Calculated properties

formula  space group  case  theory  result
Lu2VMnC3  Cm  -  DFT-PBEsol  heat of formation -0.47 eV per atom
Mg5VO6  R-3m  -  DFT-r2SCAN  heat of formation -2.79 eV per atom
FeAlSi2  Cmcm  -  DFT-r2SCAN  magnetic moment 0.00 μB per atom
Ca4Mg3FeSi8O24  P1  -  PBEsol+DMFT at 600 K, paramagnetic  largest instantaneous local magnetic moment along one axis from DMFT 3.88 μB; largest persistent on-site moment along one axis in the paramagnetic DMFT solution 3.86 μB; Eg (DMFT, paramagnetic) 3.1 eV
ferberite (FeWO4)  P2/c  gap: HSE06, wavelength: 589, thickness: 500  r2SCAN+U  calculated Kane energy parameter of the lowest vertical band-to-band transition 0.00 eV
MgTaO3  Pbca  -  DFT-r2SCAN  ρ 7.65 g/cm^3; energy relative to the most stable decomposition products 38 meV atom⁻¹; atomisation energy per atom 6.59 eV per atom
Sn3Se5  P-6m2  -  r2SCAN+rVV10  magnetic moment 0.00 μB per atom
ordered Sn0.5Si0.5O2  Pbcn  -  DFT-r2SCAN  magnetic moment 0.00 μB per atom
MoS2  I-42d  -  r2SCAN+D4  maximum atomic magnetic moment μ_max 0.76 μB; magnetization 0.00 T; absolute spin polarisation at the Fermi level 0.00 %; E(lowest non-FM order) − E(FM) -16 meV per magnetic atom
SrYSnSb3  P-3m1  -  DFT-r2SCAN  V/N 32.4 Å³/atom
K4CdSbP  R3m  -  DFT-r2SCAN  bulk modulus 15 GPa
GeS4  C2/c  treated as non-magnetic  r2SCAN+rVV10  V/N 24.9 Å³/atom
ordered Cs0.5Li0.5Sn(100) slab  Fd-3m  -  DFT-r2SCAN  surface energy γ 0.26 J/m2
KCo2S2  I4/mmm  -  DFT-r2SCAN  V/N 18.4 Å³/atom
ZrRu2O5  C2/m  -  DFT-r2SCAN  maximum atomic magnetic moment μ_max 0.55 μB; magnetization 0.00 T; E(lowest non-FM order) − E(FM) -25 meV per magnetic atom
LiCa6NiMn2O12  R32  -  DFT-r2SCAN  maximum atomic magnetic moment μ_max 2.40 μB; magnetization 0.00 T; E(lowest non-FM order) − E(FM) -29.3 meV per magnetic atom